Calculated properties

The ligand transfer F* + SOCl2 → Cl* + SOFCl, which hands Cl to a top Si atom (originally bonded to 3 O and 1 F) on non-crystalline SiO2 with 4.1 F atoms per square nanometre (surface unit cell of 1.45 nm²) was studied in ωB97M-V//r2SCAN+rVV10 with a CCSD(T) cluster correction (remark: not checked against measurements; one patch of a glass that a learned potential made; the surface is metastable, as it has a lower form), where its adsorption energy before reaction (negative if bound) equals -0.49 eV, its reaction energy (from the separated reactants to the separated products) equals 0.54 eV, its reaction energy (from the separated reactants to the adsorbed products, before desorption) equals 0.11 eV and its desorption energy of the gaseous product equals 0.43 eV.